Within rVV10, a neutral vacant Pt site (next to 3 Se and 3 Te) in Pt3TeS2Se3 (P3m1, no. 156) (36-atom supercell, elemental reference states) is found to have a defect formation energy of 2.18 eV.